Crystal; Symmetry; Case; Functional; Remark; Result
TiSeTe; R3m, no. 160; nanosheet, 5L; DFT (LDA); -; density of states within about 0.2 eV of the Fermi level 0.570 states/eV per atom
HfZrTaSe6; P312; -; PBE+D3(BJ); -; density of states within about 0.2 eV of the Fermi level 0.373 states/eV per atom
ordered Co2Hf0.5Zr0.5Si2(010) surface; C2/m, no. 12; thickness t = 5.5 Å; RPBE; -; density of states within about 0.2 eV of the Fermi level 0.999 states/eV per atom
1T-HfS2; -; nanosheet, 2L; DFT (r2SCAN); -; electron affinity 5.2 eV
Al3As2Sb; I-4m2, no. 119; neutral V_As center, 54-atom host supercell, chemical potentials taken from the elemental phases; SevenNet-l3i5 (machine-learned potential); -; formation energy 3.4 eV
CaC2-type BaO2(001) surface; -; thickness t = 13.5 Å; optB86b-vdW; -; electron affinity 2.2 eV
ordered CuIn0.5Ga0.5O2; P-3m1, no. 164; neutral V_O center (next to 1 Cu and 3 Ga), 32-atom host supercell, chemical potentials taken from the elemental phases; PBE+D3(BJ); doubtful: it includes the strain energy of another functional's geometry; formation energy 4.0 eV
ordered Hf0.5Zr0.5Se2; R-3m, no. 166; -; PET-OMat-S (machine-learned potential); -; formation energy -1.0 eV/atom
SrCa2F6(110) surface; Immm, no. 71; thickness t = 9.8 Å; HSE06@PBE; -; calculated smallest direct gap 8.531 eV
NbN; Fm-3m; -; DFT-PBEsol; -; "density of states within about 0.4 eV of the Fermi level 0.443 states/eV per atom; highest zone-centre vibration of the computed cell 470.2 cm⁻¹"
Hf2Zr2N3(11-20) surface; R3m, no. 160; thickness t = 4.8 Å; PET-MAD-S 1.6 (machine-learned potential); -; surface energy 2.4 J/m2
Cd2ZnTe3; P3m1; (11-20) surface, 4.5 Å film; hybrid DFT (HSE06); -; electron affinity 3.0 eV